DFT results

We ran PBE+D3 on a neutral In-on-Ga antisite (site 2 of 3) in InGa3Te4 in P3m1 (32-atom cell, from the pure elements) (remark: doubtful: it includes the strain energy of another functional's geometry) and found that its formation energy is 0.19 eV.